Calculated properties

When Zr$_{2}$CSi (space group Pmmn, orthorhombic) (at 3 GPa) is calculated with PBE, the mean atomic volume is 15.9 Å3/atom.
When cubic NbTiLaKO6 (space group F-43m, #216) is calculated with PBEsol, the mean atomic volume is 12.3 Å3/atom.
We ran RPBE on ordered Ga$_{0.5}$Al$_{0.5}$P (space group P$\bar{4}$m2, tetragonal) (biaxially strained by +1.5% in the (001) plane) and found that its mean atomic volume is 21.9 Å3/atom.
We ran CHGNet 0.3.0 (machine-learned potential) on ordered Mg$_{0.5}$Cd$_{0.5}$S (space group P3m1, trigonal) and found that its mean atomic volume is 24.7 Å3/atom.